| Formula | Symmetry | Functional | Remark | Mixing energy relative to Cd5S3Se2 and Zn5S3Se2 in the Immm structure [meV per atom] |
|---|---|---|---|---|
| Zn4CdS3Se2 | Immm | r²SCAN | doubtful: the cell and its end members may not have kept one structure | 17.02 |